Formula & Symmetry & Functional & Result \\
\hline
Rb3La3NpO8 & #166 & r²SCAN shifted to the HSE06 gap & refractive index at long wavelengths 1.80; electronic permittivity 3.23; refractive index at 589 nm 1.83; birefringence at long wavelengths 0.110; birefringence at 589 nm 0.119; Abbe number 34 \\
NaBa2AmO6 & #225 & r²SCAN shifted to the HSE06 gap+SOC & refractive index at long wavelengths 1.99; electronic permittivity 3.98; refractive index at 589 nm 2.04; Abbe number 29; onset of direct absorption at 1 per μm 3.84 eV; theoretical onset above band gap 0.03 eV \\